Computed values

Compound, Space group, Case, Functional, Result
LiNi3Zn2, P-3m1, -, DFT-r2SCAN, calculated band gap 0.00 eV
MgAl2GeN4, Pmn2_1, -, evGW0, calculated band gap 5.68 eV
TaWMo2, Fm-3m, -, DFT-r2SCAN, formation energy -0.14 eV per atom
K6NaAlGeO7, P2_13, -, DFT-HSE06, magnetic moment 0.00 μB per atom
MgSc2ZrN4, P4/mmm, spin-orbit: if heavy, DFT-r2SCAN, "resistivity at 300 K of a square wire 8 nm wide in r2SCAN, with any correction for spin-orbit coupling 150.2 μΩ cm"
MgS2, Pnnm, -, DFT-r2SCAN, formation energy -1.07 eV per atom
RbNi2F6, Fd-3m, -, "r2SCAN, from the optical spectrum", plasma energy of the free electrons 1.63 eV
AlSiSe3, P-31m, -, r2SCAN+rVV10, magnetic moment 0.00 μB per atom
LiPt5Cu2Zn2H2, P4/mmm, -, DFT-PBEsol, shear modulus 63 GPa; Young's modulus 170 GPa
Sr2ZrGeO6, Fm-3m, (210) surface, DFT-r2SCAN, surface energy 1.45 J/m²
Pd2PoTe, P-6m2, -, DFT-PBEsol, formation energy -0.34 eV per atom
Cd2ZnAlSi2As5S, P1, -, DFT-r2SCAN, density 4.66 g/cm³; energy above competing phases 26 meV/atom; cohesive energy 3.20 eV/atom
Ti3TaS6, R-3, -, DFT-r2SCAN, shear modulus 56 GPa; Young's modulus 139 GPa
KNa2AlF6, R3, -, DFT-r2SCAN, density 2.97 g/cm³; energy above competing phases 27 meV/atom; cohesive energy 4.60 eV/atom
LaMoO3, Pnma, -, DFT-HSE06, largest atomic moment 1.55 μB; magnetisation 0.00 T; lead of parallel spins over the best other order -168 meV per magnetic atom
(01-12)-oriented GaAs3 surface, R3m, -, r2SCAN+rVV10, surface energy 0.42 J/m²